r2SCAN meta-GGA run on Ta transport along the (11-23)/[1-100] symmetric tilt grain boundary in hexagonal close-packed Ru (remark: this method missed its lab check; may depend on the cell's width) finished: migration barrier of the Ta interstitial or interstitialcy (along [1-100]) = 1.57 eV, migration barrier of the Ta interstitial or interstitialcy (along [11-2-2]) = 1.61 eV